First-principles data

## monoclinic Si₅C₃ (Cm), -0.8% biaxial strain parallel to (001)
Tersoff (force field) results
mean atomic volume: 12 Å^3/atom